When ordered Sb2SSe1.5Te0.5 (Pm, No. 6) is calculated with mTASK, the orientationally averaged effective hole mass (harmonic average) is 0.315 m0 and the median optical excitation energy is 2.913 eV. We ran DFT (PBEsol) on NaAlW2O8 (P-3m1, No. 164) (remark: doubtful) and found that its orientationally averaged effective hole mass (harmonic average) is 2.323 m0. We ran rVV10 on C18H12N2O2 (P-1, No. 2) and found that its orientationally averaged effective hole mass (harmonic average) is 2.987 m0. When C5H7Cl2N5 (Pnma, No. 62) is calculated with rVV10 (remark: doubtful), the orientationally averaged effective hole mass (harmonic average) is 1.792 m0. We ran PBEsol+D3(BJ) on CsICl6 (R-3, No. 148) ((0001) plane strained biaxially by -4.5%, remaining dimensions unchanged) (remark: doubtful) and found that its orientationally averaged effective hole mass (harmonic average) is 1.244 m0. We ran DFT (PBEsol) on SrAsH (R3m, No. 160) ((0001) plane strained biaxially by +1.5%, remaining dimensions unchanged) and found that its orientationally averaged effective hole mass (harmonic average) is 0.229 m0, its median optical excitation energy is 3.622 eV, its E_strained − E_unstrained is 2.567 meV/atom and its ⟨σ∥⟩ (tension positive) is 1.304 GPa. We ran r2SCAN+D3(BJ) on SiSe2 (P-3m1, No. 164) (+1.5% isotropic strain within the (0001) plane) and found that its orientationally averaged effective hole mass (harmonic average) is 0.423 m0, its E_strained − E_unstrained is 5.962 meV/atom and its ⟨σ∥⟩ (tension positive) is 2.877 GPa. We ran HSE06+D3 on C2H6Hg (P21/c) (remark: doubtful) and found that its orientationally averaged effective hole mass (harmonic average) is 2.338 m0. When Be3N2 (P63/mmc, No. 194) (+1.5% isotropic strain within the (0001) plane) is calculated with r2SCAN meta-GGA, the orientationally averaged effective hole mass (harmonic average) is 0.770 m0, the E_strained − E_unstrained is 5.216 meV/atom and the ⟨σ∥⟩ (tension positive) is 8.266 GPa. We ran AK13 on GaS (Cmcm) and found that its orientationally averaged effective hole mass (harmonic average) is 0.706 m0. When SnHgZn2S4 (I-42m, No. 121) (-3% isotropic strain within the (001) plane) is calculated with r2SCAN meta-GGA, the orientationally averaged effective hole mass (harmonic average) is 1.321 m0, the E_strained − E_unstrained is 7.206 meV/atom and the ⟨σ∥⟩ (tension positive) is -1.665 GPa. We ran HLE17 on ordered MgS0.25Se0.5Te0.25 (C2, No. 5) (remark: doubtful) and found that its orientationally averaged effective hole mass (harmonic average) is 1.691 m0. When LaInS2 (R-3m, No. 166) (under 1.5 GPa pressure) is calculated with MS2, the orientationally averaged effective hole mass (harmonic average) is 0.377 m0. We ran vdW-DF-C09 on Na2ZnSiTe4 (I-4, No. 82) (remark: doubtful: it relaxed to a cell whose proportions differ from the given one's by over 8%) and found that its orientationally averaged effective hole mass (harmonic average) is 0.390 m0. We ran AM05 on Li2AgF3 (P-3m1, No. 164) (remark: doubtful) and found that its orientationally averaged effective hole mass (harmonic average) is 2.946 m0. We ran mTASK on C2H6Zn (P21/c, No. 14) (under 6 GPa pressure) (remark: doubtful) and found that its orientationally averaged effective hole mass (harmonic average) is 1.550 m0.